{"compound": "Mg4MnGe3O12", "space_group": "R-3", "method": "r2SCAN+U", "shear modulus [GPa]": 107, "Young's modulus [GPa]": 269}
{"compound": "Ni21B20", "space_group": "C2/m", "method": "DFT (r2SCAN)", "energy of formation [eV per atom]": -0.18}
{"compound": "Rh2Si3Te3", "space_group": "Pc", "system": "(010) surface", "method": "r2SCAN+rVV10", "surface energy [J/m²]": 0.95}
{"compound": "tetragonal zircon BiVO4", "system": "point defect v_V (q = 0), V-rich conditions", "method": "r2SCANh", "defect formation energy [eV]": 11.77}
{"compound": "Co21Cu6Al23Si4", "space_group": "P-43m", "method": "DFT (r2SCAN)", "density [g/cm³]": 6.23, "energy above competing phases [meV/atom]": 46, "cohesive energy [eV/atom]": 4.58, "states at Fermi level [per eV per atom]": 0.35}
{"compound": "Cd5I8", "space_group": "P2/m", "system": "point defect V_Cd (q = 0)", "method": "r2SCAN+rVV10", "change of the net moment by a vacancy [μB]": 0.00}
{"compound": "Rb2Zn2ThSeS4", "space_group": "C2/c", "method": "hybrid DFT (HSE06)", "theoretical least direct gap [eV]": 2.44, "theoretical band gap with spin-orbit coupling [eV]": 2.41}
{"compound": "SnS2", "space_group": "Pnma", "method": "r2SCAN+rVV10", "bulk modulus [GPa]": 41, "lab value": "SnS2 (P-3m1): bulk modulus 27.9 GPa"}
{"compound": "LiCr4N5", "space_group": "I4/m", "system": "(100) surface plane", "method": "DFT (r2SCAN)", "work function [eV]": 4.10}
{"compound": "Sr4PdO5", "space_group": "I4/m", "system": "ISPIN = 1", "method": "r2SCAN+rVV10", "density [g/cm³]": 5.70, "cohesive energy [eV/atom]": 5.05, "states at Fermi level [per eV per atom]": 1.093}
{"compound": "C", "space_group": "Fd-3m", "method": "DFT (r2SCAN)", "energy of formation [eV per atom]": 0.11, "lab value": "formation enthalpy 1.895 kJ/mol (diamond, 298 K)"}
{"compound": "Rb3Ba4Ca8Si5As2", "space_group": "P4/mmm", "method": "r2SCAN+rVV10", "density [g/cm³]": 3.04, "energy above competing phases [meV/atom]": 49, "cohesive energy [eV/atom]": 3.33, "states at Fermi level [per eV per atom]": 0.07}
{"compound": "Co3Ni4Ga5", "space_group": "Pmm2", "method": "DFT (r2SCAN)", "remark": "the magnetic order is undecided", "net moment [μB per atom]": 0.43}
{"compound": "Zr3Re10N20", "space_group": "Pnnm", "method": "DFT (r2SCAN)", "energy of formation [eV per atom]": -0.51}
{"compound": "Na3Lu4YAg2O10", "space_group": "R-3m", "method": "r2SCANh", "energy of formation [eV per atom]": -2.83}
{"compound": "TlGa2AlAs4", "space_group": "I-4", "method": "DFT (r2SCAN)", "net moment [μB per atom]": 0.00}
{"compound": "AuRhS2", "space_group": "P6_3/mmc", "system": "(10-10) surface plane", "method": "r2SCAN+rVV10", "surface energy [J/m²]": 0.86}
{"compound": "Ti13S24", "space_group": "P-1", "method": "DFT (r2SCAN)", "net moment [μB per atom]": 0.00}
{"compound": "Ba2PdAs", "space_group": "P2_1/m", "method": "DFT (r2SCAN)", "density [g/cm³]": 5.85, "cohesive energy [eV/atom]": 3.69, "states at Fermi level [per eV per atom]": 0.659}
{"compound": "MgB16N16", "space_group": "R3m", "method": "DFT (r2SCAN)", "bulk modulus [GPa]": 361}
{"compound": "SmNi3Ge3", "space_group": "I4/mmm", "system": "(001) surface plane, ISPIN = 1", "method": "DFT (r2SCAN)", "surface energy [J/m²]": 1.21}
{"compound": "La2Ni2In", "space_group": "Cmmm", "method": "DFT (PBEsol)", "net moment [μB per atom]": 0.00}
{"compound": "In2Ti2O7", "space_group": "Fd-3m", "method": "DFT (PBEsol)", "net moment [μB per atom]": 0.00}
{"compound": "L12 Fe3Al", "method": "DFT (r2SCAN)", "net moment [μB per atom]": 1.80, "lab value": "Fe3Al (Fm-3m): saturation moment per atom 1.3 μB"}